| crystal | space group | system | method | remark | result |
|---|---|---|---|---|---|
| the reaction 2 NiCp2(g) + SiH3CH3(g) → Ni2Si(s) + 4 CpH(g) + 1/2 C2H4(g) | - | - | optB88-vdW//rev-vdW-DF2 | this method missed its lab check, putting depositions too far uphill | E_elec(products) − E_elec(reactants) -2.51 eV; reaction free energy at 200 °C with each gas at 1 bar -3.39 eV; reaction free energy at 300 °C with each gas at 1 bar -3.60 eV; reaction free energy at 400 °C with each gas at 1 bar -3.79 eV |
| RuAl | Pm-3m | randomly placed interstitial O atoms, 6.1 per 100 lattice sites | r2SCAN on PBEsol geometries | - | g(E_F), electronic density of states per atom at the Fermi level 0.58 states/(eV atom) |
| Mg | #194 | coherent twin boundary with (101̄1) as the twin plane | r2SCAN | rough | expansion normal to the fault plane 0.09 Å |
| gaseous Ir(EtCp)(C2H4)2⁻ | - | doublet, anion of: (ethylcyclopentadienyl)bis(ethylene)iridium | ωB97X-D3(BJ) | the ion is at best metastable | lowest Hirshfeld spin population on one ethylene ligand 0.09; highest Hirshfeld spin population on one ethylene ligand 0.10 |
| nitrogen-containing SiO₂ on the (110) surface of silicon | - | Si atom (bonded to 3 O at 1.61 to 1.64 Å and 1 Si at 2.39 Å; 1.5 Å into the amorphous SiO2 from the interface) in a stack | HSE06 ΔSCF | atoms' shifts narrowly missed their lab check; one small model of the interface; the frozen core made Si's shifts 12% too large in test molecules; includes this model's interface dipole | Si 2p core-electron binding energy shift (ΔCEBE), with the average inside the silicon set to zero 2.56 eV |
| amorphous phase of In-Ga-Zn-O with 5:1:3 cation stoichiometry | - | O atom (bonded to 3 In and 1 Zn; 3.84 Å from the defect) at interstitial H (charge -1; as a hydroxyl; nearest metals In at 2.4 Å, In at 2.6 Å, In at 2.6 Å, Ga at 2.7 Å and In at 3.0 Å) | r2SCAN | not checked against measurements; a learned potential made the glass; the structure isn't a minimum in HSE06; it may ionize in a larger cell; metals trap two of the electrons, and in HSE06 such forms are almost never as stable as charge +1; without the cell's charged background, about 0.2 eV higher per unit of positive charge; with the core hole its sign may differ | initial-state O 1s core-level binding energy shift relative to the O average in the defect-free film -0.08 eV; initial-state O 1s core-level binding energy shift relative to the same atom in the defect-free structure -0.15 eV |
| Al₂Sc | #227 | aluminum atoms randomly occupying scandium lattice sites, 5.9 defects per 100 lattice sites, i.e. 18% of the Sc sublattice | PBEsol | - | g(E_F), electronic density of states per atom at the Fermi level 0.57 states/(eV atom) |
| diamond cubic Si | - | Ag substitutional, total magnetic moment 1 μB for q = 0 and 2 μB for q = -1 | HISS | the spin is unsure; the carrier changes its orbital on the way; such barriers missed their lab check, and real ones can be far lower | Marcus barrier for conduction-band electron capture by the 0 charge state 0.43 eV |
| sublimation 1/2 Ga2(C2H7N2)2(Me)4(s) → GaC4H13N2(g) (C2H7N2 has SMILES CN(C)[NH-]) | - | molecular crystal, SG P1̄, 1 f.u./primitive cell | rev-vdW-DF2 | this method missed its lab check on differences between like compounds; this functional's sublimation energies depend on the pseudopotentials | static energy of sublimation ΔE_sub, phonons and molecular vibrations excluded 134.4 kJ/mol; ΔH_subl at T = 298 K 126.7 kJ/mol |
| uncovered (111) face of rhodium | - | Cl atom (in CH3AlCl; bonded to Al, and to Rh of the surface) of reacted AlMe2Cl (split into CH3AlCl (on Rh) and CH3 (on Rh)), surface concentration Γ = 1.01 nm⁻² | r2SCAN ΔSCF on r2SCAN+rVV10 geometries | not checked against measurements; other products may be lower | core-level Cl 2p3/2 binding-energy shift (relative to Cl bonded to Al in gaseous AlMe2Cl, after adding the adsorbate-free surface's work function) -1.70 eV; initial-state part of the Cl 2p3/2 shift (relative to Cl bonded to Al in gaseous AlMe2Cl, after adding the adsorbate-free surface's work function) 1.31 eV; final-state (screening) part of the Cl 2p3/2 shift (relative to Cl bonded to Al in gaseous AlMe2Cl, after adding the adsorbate-free surface's work function) -3.01 eV |
| O/W(110) with 14.2 O atoms nm⁻² adsorbed on the originally clean surface | - | cell area 0.85 nm² | r2SCAN+rVV10 | from a provisional projection | average ICOHP of the O-W bonds for added O coordinated to 3 W -4.10 eV; mean ICOBI per O–W bond, added O with 3 W neighbours 0.51 |
| gaseous Al(SiMe3)Cl2 | - | name: dichloro(trimethylsilyl)aluminium | ωB97X-D3(BJ) | - | Hirshfeld charge of the aluminum atom 0.42 e; Hirshfeld charge on the trimethylsilyl ligand 0.03 e; Hirshfeld atomic charge of each Cl -0.22 e |